DFT results

Formula & Space group & System & Theory & Result \\
\hline
ordered InSe$_{0.5}$S$_{0.5}$ & - & two-dimensional crystal, uniaxial ε = +2.4% along the shortest lattice translation & CHGNet 0.3.0 (machine-learned potential) & E$_{strain}$ 1.100 meV per atom; in-plane uniaxial stress (+ tensile, − compressive) 0.382 N/m \\
Pt$_2$Si$_3$ & P6$_3$/mmc & under biaxial strain of -0.75% in the (0001) plane & revPBE & cell volume per atom 16.2 Å³/atom \\
LuKS$_2$ & R$\bar{3}$m & under biaxial strain of +1.5% in the (10$\bar{1}$0) plane & r2SCAN meta-GGA & low-frequency dielectric constant 11.3 \\
MoCr$_3$O$_{12}$ & Pmm2 & - & DFT (PBEsol) & DOS near E$_F$ (about ±0.4 eV) 0.182 states/eV per atom \\